Formula  Functional  r(La-P), leaving ligand, reactant geometry [Å]  Total Wiberg-Mayer bond order to the leaving ligand  Relaxed force constant of the bond that breaks [N/m]  Bader charge of the leaving ligand in the reactant [e]  Vertical electronic dissociation energy (unrelaxed fragments) [kJ/mol]
gas-phase reaction LaCl3(PH3) → LaCl3 + PH3  PBE0-D3(BJ)  3.083  0.46  40  0.10  78